Computed values

Compound & Symmetry & Functional & Result \\
\hline
CaScInCl$_6$ & P$\bar{3}$1c & HSE & calculated smallest direct gap 3.70 eV; calculated band gap with SOC 3.54 eV \\
KEuCu$_2$F$_8$ & I422 & r²SCAN & Cu–F nearest-neighbor distance 1.88 angstrom; Eu–F nearest-neighbor distance 2.34 angstrom; K–F nearest-neighbor distance 2.62 angstrom \\
lead bromide iodide & P3m1 & r2SCAN+rVV10 & electron effective mass 0.42 m_e \\
C$_8$H$_{20}$S$_2$Si$_2$ & P$\bar{1}$ & r2SCAN+rVV10 & B/G ratio 2.30; speed of sound (longitudinal) 3.37 km/s; S-wave velocity V$_S$ 1.77 km/s; mean sound speed 1.98 km/s; θ$_D$ 274 K; minimum lattice thermal conductivity 0.83 W m⁻¹ K⁻¹ \\